At the r2SCAN on HSE06 geometries level, a substitutional Ni impurity at the Y site (Ni(Y)) in cubic Y2O3 (charge -2, spin 1/2, on the Y site with 6 O at a mean 2.28 Å, about C1 symmetry, nucleus: Y with 6 O at 2.21 to 2.35 Å, 3.21 Å from the atom with the most spin) (remark: hardly checked against measurements for such a metal; the isotropic part lacks core polarization) shows an A_iso(⁸⁹Y) of 2.62 MHz and an anisotropic ⁸⁹Y hyperfine parameter b (A∥ = a + 2b) of 0.47 MHz.
At the r2SCAN+rVV10 level, a shorted capacitor of wurtzite AlN (0001) between Ru(0001) electrodes (8 cation planes thick, hcp Ru strained to fit the film, abrupt single-domain model, with 2/3 N added for each outermost cation at its top interface, polarized away from the top interface, at the interface that the polarization points away from) (remark: not checked against measurements) shows an areal density of N(film)–Ru(electrode) contacts of 28.0 per nm², a minimum N(film)–Ru(electrode) interatomic distance d_min of 2.01 Å and an average length of interfacial contacts between N atoms of the film and Ru atoms of the electrode of 2.08 Å.